Compound & System & Method & Remark & Core-level W 4f binding-energy shift (relative to the perfect crystal) [eV] & Initial-state part of the W 4f shift (relative to the perfect crystal) [eV] & Final-state (screening) part of the W 4f shift (relative to the perfect crystal) [eV] \\
\hline
2H-WSe$_{2}$ & V$_\text{W}$–H$_\text{i}$, 2H polytype, at the measured lattice, charge -1, atom: W with 1 H at 1.86 Å and 6 Se at 2.53 to 2.55 Å, 1.9 Å from the defect & r2SCAN ΔSCF & such values missed their lab check, which had only other elements; the ground state's spin is unsure & -0.22 & -0.26 & 0.04 \\